Relaxed structures from a DFT study of the reaction H2S(g) → SH* + H* (dissociative adsorption; SH goes to the Ge adatom and H to the Ge rest atom) at an adatom and the nearest rest atom (bare Ge and bare Ge) on clean Ge(111)-2×2 with adatoms

They can include metastable forms and reference structures, such as a clean host or a free molecule. Learned potentials proposed many of the starting structures, and made any amorphous part.

A slab (Ge99H14S), relaxed in r2SCAN+rVV10 with the first 36 atoms held:
114
Lattice="13.8573 0 0 6.9286 12.0007 0 0 0 30" pbc="T T F"
H 0 0 6
H 6.929 0 6
H 3.464 2 6
H 10.393 2 6
H 6.929 4 6
H 13.857 4 6
H 3.464 6 6
H 10.393 6 6
H 6.929 8.001 6
H 13.857 8.001 6
H 10.393 10.001 6
H 17.322 10.001 6
Ge 0 0 7.54
Ge 6.929 0 7.54
Ge 3.464 2 7.54
Ge 10.393 2 7.54
Ge 6.929 4 7.54
Ge 13.857 4 7.54
Ge 3.464 6 7.54
Ge 10.393 6 7.54
Ge 6.929 8.001 7.54
Ge 13.857 8.001 7.54
Ge 10.393 10.001 7.54
Ge 17.322 10.001 7.54
Ge 2.309 0 8.357
Ge 9.238 0 8.357
Ge 5.774 2 8.357
Ge 12.703 2 8.357
Ge 2.309 4 8.357
Ge 9.238 4 8.357
Ge 5.774 6 8.357
Ge 12.703 6 8.357
Ge 9.238 8.001 8.357
Ge 16.167 8.001 8.357
Ge 5.774 10.001 8.357
Ge 12.703 10.001 8.357
Ge 2.302 0.006 10.81
Ge 5.772 2.002 10.757
Ge 12.705 1.997 10.809
Ge 9.237 4.009 10.808
Ge 16.159 4 10.805
Ge 5.776 6.006 10.806
Ge 12.707 5.999 10.761
Ge 9.241 8.001 10.806
Ge 16.167 8 10.807
Ge 5.772 9.996 10.76
Ge 12.713 9.998 10.811
Ge 16.165 11.989 10.809
Ge 4.631 0.019 11.592
Ge 8.061 1.997 11.586
Ge 4.629 3.978 11.585
Ge 11.562 4.019 11.602
Ge 8.085 6.009 11.646
Ge 14.984 6 11.609
Ge 4.632 8.025 11.608
Ge 11.565 7.977 11.605
Ge 8.059 9.999 11.604
Ge 18.488 11.975 11.606
Ge 15.009 2.003 11.657
Ge 15.017 9.991 11.665
Ge 4.646 0.069 14.048
Ge 8.01 2.007 14.039
Ge 4.631 3.973 14.021
Ge 14.987 2.007 14.128
Ge 11.606 4.074 14.06
Ge 8.096 6.036 14.111
Ge 14.957 6.001 14.052
Ge 11.609 7.924 14.064
Ge 4.646 8.048 14.05
Ge 7.989 9.987 14.061
Ge 15.03 9.971 14.14
Ge 18.512 11.91 14.065
Ge 10.404 1.998 14.478
Ge 10.389 9.989 14.48
Ge 17.317 6.009 14.596
Ge 3.441 2.02 14.947
Ge 6.929 4.04 14.904
Ge 13.869 11.978 14.942
Ge 0.007 0.005 15.003
Ge 13.874 4.004 15.023
Ge 10.386 5.997 14.999
Ge 6.916 7.987 15.023
Ge 13.875 7.992 15.035
Ge 17.32 9.98 15.036
Ge 10.422 1.982 16.881
Ge 10.387 9.964 16.88
Ge 3.469 5.986 16.951
Ge 3.367 2.059 17.448
Ge 6.926 4.115 17.386
Ge 13.837 4.145 17.531
Ge 10.58 6.005 17.507
Ge 13.868 7.817 17.546
Ge 6.81 8.081 17.532
Ge 17.472 9.896 17.547
Ge 20.687 11.834 17.511
Ge 13.887 11.939 17.45
Ge 5.769 2.026 17.861
Ge 12.629 2.006 18.018
Ge 9.331 3.897 18.042
Ge 9.265 8.066 18.024
Ge 9.376 0.055 18.07
Ge 12.578 9.904 18.071
Ge 9.276 11.859 18.053
Ge 16.24 4.213 18.27
Ge 5.555 6.025 18.265
Ge 16.281 7.796 18.263
Ge 12.715 5.982 18.757
Ge 5.778 9.972 18.758
Ge 10.424 1.995 19.494
Ge 10.375 9.966 19.493
Ge 17.303 6.003 20.011
H 5.335 3.601 20.245
S 5.751 2.307 20.353
H 7.054 2.668 20.428

A slab (Ge99H14S), relaxed in r2SCAN+rVV10 with the first 36 atoms held:
114
Lattice="13.8573 0 0 6.9286 12.0007 0 0 0 30" pbc="T T F"
H 0 0 6
H 6.929 0 6
H 3.464 2 6
H 10.393 2 6
H 6.929 4 6
H 13.857 4 6
H 3.464 6 6
H 10.393 6 6
H 6.929 8.001 6
H 13.857 8.001 6
H 10.393 10.001 6
H 17.322 10.001 6
Ge 0 0 7.54
Ge 6.929 0 7.54
Ge 3.464 2 7.54
Ge 10.393 2 7.54
Ge 6.929 4 7.54
Ge 13.857 4 7.54
Ge 3.464 6 7.54
Ge 10.393 6 7.54
Ge 6.929 8.001 7.54
Ge 13.857 8.001 7.54
Ge 10.393 10.001 7.54
Ge 17.322 10.001 7.54
Ge 2.309 0 8.357
Ge 9.238 0 8.357
Ge 5.774 2 8.357
Ge 12.703 2 8.357
Ge 2.309 4 8.357
Ge 9.238 4 8.357
Ge 5.774 6 8.357
Ge 12.703 6 8.357
Ge 9.238 8.001 8.357
Ge 16.167 8.001 8.357
Ge 5.774 10.001 8.357
Ge 12.703 10.001 8.357
Ge 2.304 0.008 10.807
Ge 5.774 2.001 10.76
Ge 12.712 2.001 10.808
Ge 2.305 3.992 10.808
Ge 9.234 4.009 10.807
Ge 5.783 6 10.808
Ge 12.703 6 10.76
Ge 9.233 7.993 10.808
Ge 16.163 8.008 10.807
Ge 5.774 10.001 10.76
Ge 12.711 10.001 10.807
Ge 16.163 11.994 10.807
Ge 4.63 0.02 11.594
Ge 8.062 2.001 11.594
Ge 4.631 3.98 11.596
Ge 11.56 4.019 11.597
Ge 14.99 5.999 11.595
Ge 4.632 8.019 11.595
Ge 11.559 7.98 11.595
Ge 8.061 10 11.597
Ge 18.489 11.981 11.595
Ge 1.155 2 11.671
Ge 8.084 6 11.671
Ge 15.013 10 11.668
Ge 4.66 0.075 14.044
Ge 7.999 2.003 14.044
Ge 4.662 3.926 14.048
Ge 11.589 4.074 14.048
Ge 14.927 6.001 14.045
Ge 11.591 7.925 14.045
Ge 4.662 8.074 14.046
Ge 8 10.002 14.048
Ge 18.521 11.927 14.045
Ge 1.155 2.001 14.148
Ge 8.083 6.002 14.148
Ge 15.011 10 14.141
Ge 10.394 1.997 14.474
Ge 3.465 5.999 14.476
Ge 10.396 9.999 14.475
Ge 0.005 0.006 15.005
Ge 3.458 2 15.005
Ge 6.932 4.006 15.005
Ge 13.861 3.994 15.003
Ge 10.386 6 15.004
Ge 6.933 7.995 15.005
Ge 13.861 8.005 14.999
Ge 17.314 10 14.996
Ge 13.861 11.996 14.992
Ge 10.387 2.02 16.866
Ge 17.314 6.017 16.868
Ge 10.381 10.018 16.867
Ge 6.844 0.147 17.489
Ge 3.631 2.008 17.509
Ge 6.84 3.861 17.508
Ge 13.771 4.154 17.507
Ge 10.562 6.012 17.506
Ge 13.768 7.862 17.498
Ge 6.841 8.151 17.51
Ge 17.484 10.009 17.494
Ge 20.694 11.863 17.508
Ge 9.286 0.094 18.016
Ge 12.592 2.008 18.026
Ge 9.288 3.92 18.031
Ge 16.219 4.1 18.026
Ge 5.662 6.005 18.029
Ge 16.209 7.925 18.029
Ge 9.29 8.1 18.027
Ge 12.6 10.005 18.018
Ge 9.285 11.918 18.034
Ge 5.778 1.994 18.756
Ge 12.704 6.01 18.763
Ge 19.62 10.005 18.759
Ge 10.387 2 19.457
Ge 17.314 6.012 19.459
Ge 10.403 10.005 19.458
S 14.877 9.994 20.89
H 14.477 11.276 20.949
H 16.167 10.336 21.047

A slab (Ge99H14S), relaxed in r2SCAN+rVV10 with the first 36 atoms held:
114
Lattice="13.8573 0 0 6.9286 12.0007 0 0 0 30" pbc="T T F"
H 0 0 6
H 6.929 0 6
H 3.464 2 6
H 10.393 2 6
H 6.929 4 6
H 13.857 4 6
H 3.464 6 6
H 10.393 6 6
H 6.929 8.001 6
H 13.857 8.001 6
H 10.393 10.001 6
H 17.322 10.001 6
Ge 0 0 7.54
Ge 6.929 0 7.54
Ge 3.464 2 7.54
Ge 10.393 2 7.54
Ge 6.929 4 7.54
Ge 13.857 4 7.54
Ge 3.464 6 7.54
Ge 10.393 6 7.54
Ge 6.929 8.001 7.54
Ge 13.857 8.001 7.54
Ge 10.393 10.001 7.54
Ge 17.322 10.001 7.54
Ge 2.309 0 8.357
Ge 9.238 0 8.357
Ge 5.774 2 8.357
Ge 12.703 2 8.357
Ge 2.309 4 8.357
Ge 9.238 4 8.357
Ge 5.774 6 8.357
Ge 12.703 6 8.357
Ge 9.238 8.001 8.357
Ge 16.167 8.001 8.357
Ge 5.774 10.001 8.357
Ge 12.703 10.001 8.357
Ge 2.304 0.009 10.807
Ge 5.775 2.001 10.76
Ge 12.711 2.001 10.808
Ge 9.234 4.009 10.807
Ge 16.161 3.993 10.808
Ge 5.782 6.002 10.808
Ge 12.703 6.002 10.759
Ge 9.234 7.994 10.808
Ge 16.162 8.009 10.807
Ge 5.775 10 10.759
Ge 12.711 10.001 10.808
Ge 16.163 11.994 10.807
Ge 4.63 0.02 11.595
Ge 8.061 2 11.596
Ge 4.63 3.98 11.594
Ge 11.561 4.022 11.594
Ge 14.989 6 11.596
Ge 4.63 8.021 11.597
Ge 11.559 7.98 11.597
Ge 8.061 10.001 11.597
Ge 18.49 11.979 11.595
Ge 1.154 2 11.67
Ge 8.084 6 11.668
Ge 15.013 10.001 11.668
Ge 4.66 0.076 14.045
Ge 8.007 2.003 14.044
Ge 4.661 3.927 14.045
Ge 11.589 4.075 14.042
Ge 14.926 6.002 14.048
Ge 11.588 7.926 14.049
Ge 18.516 8.078 14.049
Ge 7.998 10.004 14.049
Ge 18.518 11.928 14.042
Ge 15.01 2.002 14.147
Ge 8.083 6.003 14.143
Ge 15.012 10.001 14.143
Ge 10.402 2 14.482
Ge 3.465 6 14.475
Ge 10.394 10 14.477
Ge 13.858 0.008 15.004
Ge 3.457 2.001 15.002
Ge 6.932 4.007 14.993
Ge 13.857 3.994 15.003
Ge 10.384 5.998 15.004
Ge 6.931 7.995 15.001
Ge 13.861 8.008 15.002
Ge 17.313 10.005 15.006
Ge 13.861 11.997 14.991
Ge 10.384 2.016 16.862
Ge 17.307 6.02 16.867
Ge 10.382 10.013 16.87
Ge 6.846 0.142 17.488
Ge 3.613 2.01 17.507
Ge 6.839 3.87 17.491
Ge 13.767 4.147 17.509
Ge 10.552 6 17.507
Ge 13.763 7.861 17.504
Ge 6.84 8.154 17.503
Ge 17.481 10.02 17.509
Ge 20.692 11.865 17.508
Ge 9.286 0.114 18.03
Ge 12.579 2.005 18.028
Ge 9.279 3.905 18.037
Ge 16.213 4.104 18.031
Ge 5.66 6.008 18.022
Ge 16.211 7.924 18.03
Ge 9.287 8.094 18.026
Ge 12.592 10.006 18.026
Ge 9.28 11.915 18.037
Ge 5.771 2.003 18.719
Ge 12.697 6.003 18.76
Ge 19.626 10.005 18.762
Ge 10.313 2.001 19.498
Ge 17.318 6.009 19.459
Ge 10.392 10.004 19.463
H 7.342 1.827 20.943
S 8.304 1.797 21.901
H 8.194 3.119 22.111
